DFT results

Crystal  Space group  System  Functional  Result
Mn3Co4Ge  #139  -  PBEsol  incompressibility 229 GPa
K4IBrCl2F4  #38  biaxial ε∥ = -3%, (001) plane  PET-OMAD-S (machine-learned potential)  energy difference ΔE with respect to the unstrained lattice 4.361 meV per atom; average in-plane stress (tensile positive) -0.859 GPa
PdPtCl6  R-3  -  r²SCAN  softest optical mode frequency at q = 0 (negative if unstable) 105.3 1/cm
Cd5Be3Se4Te4  R3m  -  MACE-MPA-0 (machine-learned potential)  cell volume per atom 28.1 Å^3/atom